First-principles data

We ran r2SCAN+rVV10 on monoclinic Hf1 Te3(001) [P2_1/m] and found that its work function is 5.0 eV.
We ran hybrid DFT (HSE06) on triclinic As1 Cs3 Ge1 Li2 P2 [P-1] and found that its calculated least direct gap is 1.80 eV and its calculated band gap with spin-orbit coupling is 1.73 eV.
When tetragonal Co1 Ir2 Ni2 Os1 Pt3 Rh1 [P4mm] is calculated with DFT (PBEsol), the density is 18.03 g/cm³, the energy above competing phases is 18 meV/atom and the states at Fermi level is 1.25 per eV per atom.
When tetragonal Bi2 Zr1 [I4/mcm] is calculated with DFT (r2SCAN), the density is 10.55 g/cm³, the energy above competing phases is 11 meV/atom, the cohesive energy is 3.75 eV/atom and the states at Fermi level is 0.22 per eV per atom.
When orthorhombic B1 C1 Mo1 Ta1(010) [Cmcm] is calculated with DFT (r2SCAN) (remark: on (010), C next to Ta, H to C and Ta), the barrier to splitting gaseous CH4 in r2SCAN is 0.85 eV, the barrier to splitting adsorbed CH4 in r2SCAN is 0.99 eV and the transition-state energy for splitting CH4 in r2SCAN is 0.85 eV.
We ran a fit to the RPA's screening (on r2SCAN's bands) on chalcopyrite CuAlTe2 and found that its inverse range of the screening is 1.17 Å⁻¹.
We ran DFT (r2SCAN) on orthorhombic B1 La1 Pd4 [Pnma] and found that its net moment is 0.0 μB per atom.
We ran DFT (r2SCAN) on monoclinic Ba2 O5 Y2 [C2/m] and found that its volume is 17 Å³ per atom.
When orthorhombic Ba3 Rb1 Si4 [Pmmn] is calculated with r2SCAN+rVV10, the density is 3.98 g/cm³, the energy above competing phases is 59 meV/atom, the cohesive energy is 3.75 eV/atom and the states at Fermi level is 0.35 per eV per atom.
We ran DFT (r2SCAN) on Cu5V12O30 [C2/m] (remark: the magnetic order is undecided) and found that its largest atomic moment is 0.64 μB, its magnetisation is 0.11 T, its size of the spin polarisation at Fermi level is 100 % and its lead of parallel spins over the best other order is 2 meV per magnetic atom.
We ran r2SCAN+rVV10 on the (114) surface of Li3Ti5Ir3Pt2Sn5 [I-4m2] and found that its surface energy is 2.1 J/m².
We ran DFT (r2SCAN) on V2O5 [P42/mbc] (face: (1 0 1)) (remark: with most of the surface rearranged) and found that its mean surface energy of the equilibrium shape is 0.18 J/m², its share of the equilibrium shape on its main form of face is 72 %, its flatness of the equilibrium shape is 1, its elongation of the equilibrium shape is 2.92, its sphericity of the equilibrium shape is 0.77 and its formation energy of a 5 nm particle is -2.431 eV per atom.